Computed values

- orthorhombic zinc silicon nitride (Pna2_1, #33), Rh(Zn) defect, on 1 of 8 sublattice sites: DFT (r2SCAN) lattice constant a 5.251 Å, lattice constant b 6.288 Å, unit cell dimension c 5.043 Å, average nearest-neighbor distance at the 4-coordinate dopant site 2.158 Å, relative variation of the volume per atom 1.278 %
- cobalt platinum palladium silicide Co2PtPdSi2 (P4mm, #99), Fe(Co) defect, doped with 12.5% iron: DFT (r2SCAN) lattice constant a 3.546 Å, unit cell dimension c 6.043 Å, average nearest-neighbor distance at the 12-coordinate dopant site 2.553 Å, relative variation of the volume per atom 0.874 %
- Fe5Ga2Si (I4/mmm), Sb substituting for Si, 1 in 4: DFT-PBEsol lattice constant a 3.973 Å, unit cell dimension c 11.35 Å, average nearest-neighbor distance at the 8-coordinate dopant site 2.492 Å, relative variation of the volume per atom 2.559 %
- melilite-type Ba2MgGe2O7, In(Ge) defect, on 1 of 4 sublattice sites: DFT (r2SCAN) lattice constant a 8.452 Å, unit cell dimension c 5.626 Å, average nearest-neighbor distance at the 4-coordinate dopant site 2.038 Å, relative variation of the volume per atom 2.700 %
- hafnium zirconium tantalum nitride HfZr3Ta2N6 (Cm, #8), Cl(N) defect (next to 2 Hf, 2 Ta and 2 Zr), on 1 of 18 sublattice sites: DFT (r2SCAN) lattice constant a 12.45 Å, lattice constant b 3.110 Å, unit cell dimension c 7.772 Å, average nearest-neighbor distance at the 6-coordinate dopant site 2.431 Å, relative variation of the volume per atom 2.762 %
- MoN (P63/mmc), O substituting for N, 25% O: DFT (r2SCAN) lattice constant a 2.831 Å, unit cell dimension c 11.72 Å, average nearest-neighbor distance at the 6-coordinate dopant site 2.289 Å, relative variation of the volume per atom 1.404 %
- Bi2Sb2STe5 (P-1), Sn substituting for Sb, 1 in 6: rVV10 lattice constant a 4.369 Å, lattice constant b 7.525 Å, unit cell dimension c 10.49 Å, average nearest-neighbor distance at the 6-coordinate dopant site 3.084 Å, relative variation of the volume per atom -0.462 %
- L12 Pt3Ag (Pm-3m, #221), Ir(Ag) defect, on 1 of 8 sublattice sites: DFT (r2SCAN) lattice constant a 3.961 Å, average nearest-neighbor distance at the 12-coordinate dopant site 2.766 Å, relative variation of the volume per atom -0.474 %
- CdTe (cadmium(II) telluride) (P4_2/mnm, #136): DFT (r2SCAN) lattice constant a 7.977 Å, unit cell dimension c 4.667 Å
- Sr2Rh4ZnSn3 intermetallic (P-4m2, #115): DFT (r2SCAN) lattice constant a 4.480 Å, unit cell dimension c 10.66 Å
- Ga5N2PAs2 (R3m, #160): DFT-PBEsol lattice constant a 3.646 Å, unit cell dimension c 45.23 Å, theoretical density 5.333 g/cm³, mean NN distance 2.151 Å, shortest interatomic contact 1.936 Å
- BaRh3Ge2 (P6/mmm), As substituting for Ge, 1 in 12: DFT (r2SCAN) lattice constant a 5.871 Å, unit cell dimension c 3.678 Å, average nearest-neighbor distance at the 6-coordinate dopant site 2.486 Å, relative variation of the volume per atom 0.035 %
- BaSr3Sb2O (I4mm), Cl substituting for O, 1 in 5: DFT (r2SCAN) lattice constant a 5.093 Å, unit cell dimension c 17.80 Å, average nearest-neighbor distance at the 5-coordinate dopant site 2.862 Å, relative variation of the volume per atom 2.762 %
- tantalum niobium molybdenum phosphide TaNbMo2P4 (P3m1, #156): DFT (r2SCAN) lattice constant a 3.276 Å, unit cell dimension c 26.05 Å
- barium calcium zinc antimonide BaCaZnSb2 (Cmc2_1, #36), Bi(Sb) defect (8-fold site), on 1 of 12 sublattice sites: DFT (r2SCAN) lattice constant a 4.666 Å, lattice constant b 18.36 Å, unit cell dimension c 7.428 Å, average nearest-neighbor distance at the 8-coordinate dopant site 3.215 Å, relative variation of the volume per atom 0.437 %
- TaCl4 (tantalum(IV) chloride) (C2/m, #12), Sb(Ta) defect, on 1 of 12 sublattice sites: r2SCAN+D3(BJ) lattice constant a 11.83 Å, lattice constant b 6.916 Å, unit cell dimension c 8.231 Å, average nearest-neighbor distance at the 6-coordinate dopant site 2.633 Å, relative variation of the volume per atom 2.272 %